First-principles data

formula; symmetry; system; functional; remark; result
Na3Pd; I4/mmm, tetragonal; -; HSE06; -; "N(E) within ~0.2 eV of E_F 0.277 states/eV per atom; mean Fermi speed 8.400 10⁵ m/s"
BeAg2TiS4; I-42m, tetragonal; uniaxially strained by -1% along [100]; TASK; doubtful: the differences between the cells may be largely numerical noise or rounding; calculated lowest direct bandgap 1.728 eV
Ba2CaSnS4; P2/m; -; PBEsol; -; formation energy from the elements -1.71 eV/atom
SrBaAgBi; F-43m, cubic; -; LDA; -; "Hill shear modulus 18.99 GPa; VRH-averaged elastic modulus E 48.79 GPa; elastic constant C11 63.59 GPa; elastic constant C12 24.90 GPa; elastic constant C44 18.75 GPa; VRH Poisson's ratio 0.285"
Cr7Ge; Pm-3, cubic; +1% (001) biaxial strain; PBEsol; -; "N(E) within ~0.2 eV of E_F 0.924 states/eV per atom; energy relative to the unstrained structure 3.895 meV per atom; mean biaxial stress (tension positive) 5.208 GPa"
Sn3SeS5; P3m1, trigonal; -; LDA; -; hole conductivity effective mass (directional harmonic mean) 0.546 m_0
In2Ga3N3Sb2; R3m, rhombohedral; -; MACE-MPA-0 (machine-learned potential); -; lowest Γ-point phonon frequency excluding acoustic modes (imaginary reported as negative) 15.05 cm⁻¹
chalcopyrite cadmium germanium arsenide; -; uniaxially strained by +3% along [110]; LDA; -; lowest Γ-point phonon frequency excluding acoustic modes (imaginary reported as negative) 44.79 cm⁻¹
TiCoPtGa; I-4m2, tetragonal; at a pressure of 2 GPa; r2SCAN; -; V/N 13.4 Å3/atom
Ge5Si; P3m1, trigonal; +1.6% strain along the [0001] axis, no transverse cell relaxation; r2SCAN0; doubtful: the run may have ended in a false, metastable or unconverged electronic or spin state; calculated lowest direct bandgap 1.856 eV
Ti2V; Cmcm, orthorhombic; -; PBEsol; without LO-TO splitting; highest-frequency Γ mode without LO–TO splitting 266 cm⁻¹
HfTa2W3C6; P4/mmm; -; PBEsol; -; lowest Γ-point phonon frequency excluding acoustic modes (imaginary reported as negative) 76.81 cm⁻¹
AgBiF4; I4_1/amd, tetragonal; +1.6% (001) biaxial strain; PBEsol+D3; -; V/N 15.3 Å3/atom
Ag4In3SnSb4; Pm; -; optB88-vdW; doubtful: it includes the strain energy of another functional's geometry; formation energy from the elements 0.08 eV/atom
Ti2CuPdAl2; C2/m, monoclinic; -; PBEsol; -; "polycrystalline P-wave velocity 6.437 km/s; polycrystalline shear wave velocity 3.652 km/s; elastic Debye temperature θ_D 492.4 K"
In3P2As; Pmn2_1, orthorhombic; -; GFN1-xTB (tight binding); -; "Hill shear modulus 20.74 GPa; VRH-averaged elastic modulus E 56.02 GPa; VRH Poisson's ratio 0.350; empirical-model Hv 3.132 GPa; polycrystalline P-wave velocity 4.276 km/s; polycrystalline shear wave velocity 2.052 km/s"